DFT results

With r²SCAN, we obtain for MgSc2Ni intermetallic (space group P4/mmm) an atomic volume of 19.5 Å³/atom.